{"formula": "BeSiN2", "sg": "P-4m2", "case": "temperature: 300", "xc": "r2SCAN meta-GGA", "c-axis κ_lat at 300 K from first-principles Boltzmann transport (r²SCAN) [W m-1 K-1]": 172.84}